Computed values

Calculations on the (101) surface of CaCl2 in P42/mnm (13.9 Å film) with HSEsol yield a calculated band gap of 6.32 eV. Experiment gives bulk CaCl2 (Pnnm) a band gap of 10.5 eV (single crystal, XPS and quantum yield).

Calculations on a neutral cadmium antisite on the zinc site (Cd_Zn) (site 3 of 3) in monoclinic ordered Mg0.2Cd0.2Zn0.6O in Cm, monoclinic (30-atom supercell, referenced to the pure elements) with AM05 (remark: doubtful: it includes the strain energy of another functional's geometry) yield a formation enthalpy of 1.05 eV.

Calculations on a neutral lanthanum antisite on the aluminum site (La_Al) in tetragonal AlGa3La in I4mm, tetragonal (25-atom supercell, referenced to the pure elements) with MACE-MPA-0 (machine-learned potential) yield a formation enthalpy of 1.45 eV.

With r2SCAN+D3(BJ), we obtain for a sheet of GaGeSe in R-3m (1 layer) an energy of cleavage of 0.27 J m⁻².

Calculations on the (010) surface of YAsSe in Pnma (3.9 Å film) with HSE12s yield an ionization energy of 5.61 eV.

With DFT-PBEsol, we obtain for Li substituting for Ag in trigonal silver fulminate (AgNCO) in R-3 (1 in 6) a substitutional energy of -2.34 eV.

With DFT-r2SCAN, we obtain for a neutral chromium monovacancy (V_Cr) in tetragonal Co2FeCr in P4/mmm, tetragonal (supercell size: 32 atoms) (remark: doubtful: the run may have ended in a false, metastable or unconverged electronic or spin state) an average DOS within approximately ±0.4 eV of the Fermi level of 1.070 states/eV per atom, a near-EF spin polarization of -23.21 % and a total spin moment per cell of 42.42 μ_B.

With r2SCAN+D3(BJ), we obtain for a (10-11) slab of trigonal Ti2Al2BaO8 in P-3, trigonal (slab thickness = 12.3 Å) a surface energy σ of 0.96 J m⁻².

With HSE03, we obtain for a neutral platinum antisite on the nickel site (Pt_Ni) (site 4 of 4) in orthorhombic Ni9PtMn2 in Cmmm, orthorhombic (supercell size: 24 atoms) an average DOS within approximately ±0.4 eV of the Fermi level of 0.351 states/eV per atom, a near-EF spin polarization of -35.51 %, a total spin moment per cell of 31.24 μ_B and a largest atomic spin magnetic moment of 3.941 μ_B.

With DFT (LDA), we obtain for a (100) slab of monoclinic V2O3 in C2/m, monoclinic (slab thickness = 9.9 Å) an E_vac − EF of 5.22 eV. As measured, V2O3 (R-3c) has a work function of 4.9 eV (photoemission spectroscopy).

With DFT-r2SCAN, we obtain for boron replacing carbon (B_C) (next to 1 Si and 3 Ti) in trigonal TiWSi3C5 in P3m1, trigonal (1 out of 20) a lattice parameter a of 3.137 Å, a unit-cell parameter c of 13.49 Å, a ⟨d⟩ from the doped site to its 4 NNs of 2.018 Å and a volumetric strain based on volume per atom of 0.788 %.

Calculations on Mn3Si2 in R-3m with DFT-r2SCAN yield an atomic volume of 13.8 Å3/atom.

Calculations on GeSbTe in Pnna with r2SCAN+D3(BJ) yield an electron effective mass m* of 0.41 m0.

With SevenNet-l3i5 (machine-learned potential), we obtain for monoclinic ordered LaIn0.5Ga0.5O3 in P21/c, monoclinic an atomic volume of 13.4 Å3/atom.

With OFR2, we obtain for monoclinic CrYLaN4 in P21/m, monoclinic a hole eff. mass (directional harmonic avg.) of 1.610 m0.

Calculations on a neutral selenium antisite on the copper site (Se_Cu) in cubic Mn2CuSe4 in Fd-3m, cubic (28-atom supercell, referenced to the pure elements) with r2SCAN+rVV10 (remark: doubtful: it includes the strain energy of another functional's geometry) yield a formation enthalpy of 1.81 eV.

Calculations on nitrogen replacing oxygen (N_O) (site 2 of 8) in monoclinic VTi2HfO8 in Cm, monoclinic (1 out of 32) with DFT-HSE06 (remark: doubtful) yield a calculated widest DOS gap near the Fermi level EF of 0.776 eV.

Calculations on a (110) slab of tetragonal Al2YLa in P4/mmm, tetragonal (slab thickness = 5.2 Å) with DFT-r2SCAN yield an average DOS within approximately ±0.2 eV of the Fermi level of 0.740 states/eV per atom.

Calculations on CaNbVO6 in Cm with PET-MAD-S 1.6+D3(BJ) (machine-learned potential) yield a frequency of the highest optical mode at Γ in the computed cell of 879.9 cm^-1.

With N12, we obtain for tetragonal Al4CoFe3Mn4 in I4mm, tetragonal a total magnetic moment per atom of 0.59 μB per atom.

Calculations on a neutral hafnium monovacancy (V_Hf) in orthorhombic Al3Zr2Hf2 in Cmmm, orthorhombic (28-atom supercell, referenced to the pure elements) with N12 (remark: doubtful: it includes the strain energy of another functional's geometry) yield a formation enthalpy of 2.60 eV.

Calculations on a neutral calcium antisite on the palladium site (Ca_Pd) (10-fold site) in trigonal Pd6Ca2As3 in P31m, trigonal (supercell size: 33 atoms) with DFT-r2SCAN yield an average DOS within approximately ±0.4 eV of the Fermi level of 0.344 states/eV per atom.

Calculations on rhombohedral Al4NiCo2 in R3m, rhombohedral with SevenNet-l3i5 (machine-learned potential) yield an atomic volume of 13.2 Å3/atom.

With DFT-PBEsol, we obtain for gold replacing copper (Au_Cu) in orthorhombic CuMgO2 in Cmme, orthorhombic (1 out of 8) a substitutional energy of 2.16 eV.

Calculations on copper replacing magnesium (Cu_Mg) in orthorhombic ZrMgN2 in Pnma, orthorhombic (1 out of 8) with r2SCAN+rVV10 yield a total spin moment per cell of 1 μ_B and a largest atomic spin magnetic moment of 0.487 μ_B.

With rSCAN, we obtain for rhombohedral AlLaS3 in R-3c, rhombohedral an atomic volume of 20.4 Å3/atom.

With DFT-PBEsol, we obtain for a neutral phosphorus monovacancy (V_P) in orthorhombic Ga5NP2As2 in Imm2, orthorhombic (supercell size: 30 atoms) an average DOS within approximately ±0.4 eV of the Fermi level of 0.114 states/eV per atom.

Calculations on Na9Ag3Sb4O16 in P2 with DFT-HSE06 yield an Ag–neighbour distance averaged over the 2 closest atoms of 2.215 Å and a Na–neighbour distance averaged over the 2 closest atoms of 2.319 Å.

Calculations on a neutral Yb-on-Cu antisite in Yb3Cu4Si4 in C2/m (33-atom cell, from the pure elements) with DFT-HSE06 (remark: doubtful: it includes the strain energy of another functional's geometry) yield a formation enthalpy of 1.69 eV.

With GAM, we obtain for Zn5SSe3Te in R3m a hole eff. mass (directional harmonic avg.) of 0.314 m0.

Calculations on the neutral yttrium self-interstitial (Y_i) in tetragonal Mo2YSi2C in P4/mmm, tetragonal (48-atom supercell, referenced to the pure elements) with SOGGA (remark: doubtful: it includes the strain energy of another functional's geometry) yield a formation enthalpy of 3.79 eV.

With DFT-HSE06, we obtain for the (110) surface of MgInSnBi in P4mm (7.3 Å film) an average DOS within approximately ±0.2 eV of the Fermi level of 0.447 states/eV per atom.